First-principles data

formula & case & theory & remark & result \\
\hline
Mo Σ7 (321)[$\bar{1}$11] symmetric tilt GB (bcc) containing Ni & one segregated atom for every 0.93 nm² of boundary & RPBE & the same calculation in r2SCAN missed its lab check & E$_{seg}$ at the most favorable segregation site, relative to a substitutional site in bulk Mo (negative if bound) -1.17 eV \\
Hf at the coincidence-site interface joining Mo(001) to TiN(001) & solute replacing the most open Mo atom, one per 0.79 nm², 8:9 surface-cell coincidence, 45° rotation, strain on TiN -0.7% and -0.7% & r²SCAN & not checked against measurements; an idealized interface, with no sites tried inside the TiN & energy of the segregated solute minus that of the solute on a substitutional site in bulk Mo -1.22 eV \\
Ga segregant at the O-terminated Mo(110)/SiO$_2$(0001) coincidence interface (SiO$_2$ as α-quartz) & area per solute 1.19 nm², supercell with 17:6 surface cells, rotation angle 4.7°, in-plane strains in SiO$_2$ of -0.9% and -4.3% & r²SCAN & not checked against measurements; an idealized interface, with no sites tried inside the SiO2; the partner has distorted & E$_{seg}$ at the most favorable segregation site, relative to a substitutional site in bulk Mo (negative if bound) -0.71 eV \\
P at the Mo/TaN coincidence phase boundary, (110) plane of Mo against the N-terminated (0001) plane of WC-type TaN & solute at an Mo site, 3.1 Å from the interface plane, 1.05 nm² of interface per solute atom, matching 15:14 surface unit cells, rotated 0.4°, TaN at 1.4% and -0.7% strain & r²SCAN & not checked against measurements; an idealized interface, with no sites tried inside the TaN & energy of the segregated solute minus that of the solute on a substitutional site in bulk Mo -0.58 eV \\
sulfur segregated at the Mo(110)∥Ti(0001) coincidence interface & 1.05 nm² of interface per solute atom, supercell with 15:14 surface cells, rotation angle 0.4°, in-plane strains in Ti of 1.4% and -0.6% & r²SCAN & not checked against measurements; an idealized interface, with no sites tried inside the Ti; the partner has distorted; a lower, rearranged form isn't counted & E$_{seg}$ at the most favorable segregation site, relative to a substitutional site in bulk Mo (negative if bound) -3.81 eV \\
P at the coincidence interface of Mo(110) with N-terminated wurtzite AlN(000-1) & one solute atom per 0.84 nm², matched at 6:5 surface cells, rotated by 19.5°, AlN strained by 1.4% and -0.6% & r²SCAN & not checked against measurements; an idealized interface, with no sites tried inside the AlN & E$_{seg}$ at the most favorable segregation site, relative to a substitutional site in bulk Mo (negative if bound) -1.58 eV \\
Sn at the Mo(110)/Si-terminated 3C-SiC(111) coincidence interface & area per solute 0.84 nm², supercell with 6:5 surface cells, rotation angle 19.5°, in-plane strains in SiC of 2.3% and 0.2% & RPBE & not checked against measurements; an idealized interface, with no sites tried inside the SiC & E$_{seg}$ at the most favorable segregation site, relative to a substitutional site in bulk Mo (negative if bound) -0.16 eV \\
Ag at the coincidence interface of Mo(110) with β-Si3N4(0001) & substituting for Mo 1.2 Å from the interface plane, one solute atom per 1.05 nm², matched at 15:2 surface cells, rotated by 19.5°, Si3N4 strained by 3.6% and 1.5% & r²SCAN & not checked against measurements; an idealized interface, with no sites tried inside the Si3N4 & energy of the segregated solute minus that of the solute on a substitutional site in bulk Mo -1.32 eV \\
interfacial Ar in the Mo(110)/Al$_2$O$_3$(0001) coincidence interface (alpha polymorph of Al$_2$O$_3$, Al-terminated) & area per solute 0.77 nm², supercell with 11:4 surface cells, rotation angle 7.1°, in-plane strains in Al$_2$O$_3$ of 2.4% and -3.9% & RPBE & not checked against measurements; an idealized interface, with no sites tried inside the Al2O3; the cell's two interfaces act on each other across the thin layer; a lower, rearranged form isn't counted & E$_{seg}$ at the most favorable segregation site, relative to a substitutional site in bulk Mo (negative if bound) -3.53 eV \\